Calculated properties

With HSE06-D3(BJ)//r²SCAN+rVV10, we obtain for the reaction O-AlMeCl* + H2O2 → O-AlCl(OOH)* + CH4 (co-reactant's ligand exchange; following O-H* + AlMe2Cl → O-AlMeCl* + CH4; the grafted Al is bonded to one O and one OH of the surface) on α-cristobalite SiO2(101) with 4.9 single silanols per nm² (1.63 nm² cell) a theoretical pre-reaction bandgap of the thin slab with surface states included of 6.39 eV, a highest occupied level of the slab relative to the vacuum level before the reaction of -7.99 eV, a position of the initial slab's lowest empty electronic state relative to E_vac of -1.60 eV, a theoretical thin-slab band gap including surface states after the reaction and removal of any gaseous product of 7.00 eV, a highest occupied orbital energy E_HOMO of the reacted slab (vacuum level at zero, any gaseous product desorbed) of -8.57 eV and an energy of the slab's lowest unoccupied state relative to the vacuum level after reaction and removal of any gas-phase product of -1.57 eV.

With HSE06-D3(BJ)//r²SCAN+rVV10, we obtain for the etch step (*N)3Si(OH) + H2O(g) + H2O(g) → (*N)2Si(OH)2 + *NH + H2O(g) (H2O breaking the Si-N back bond, with a second H2O as the proton's relay) on amorphous Si3N4 surface terminated with 4.3 NH2 and 4.3 NH per nm² (attack on the 1.78 Å bond of the Si with pre-reaction bonds to O (1.65 Å) and N (1.73, 1.78, 1.79 Å), in a cell of 1.16 nm²) (remark: its edge-sharing tetrahedra may be unusually reactive; one patch of a glass that a learned potential made; one site of one small amorphous model; the surface is metastable, as it has a lower form) a theoretical thin-slab band gap including surface states after the reaction step and removal of any gaseous product of 4.62 eV, a top of the slab's occupied states relative to vacuum at the end of the step, with any evolved gas removed of -5.79 eV and a slab LUMO energy vs. vacuum after reaction, with any gas-phase product removed of -1.17 eV.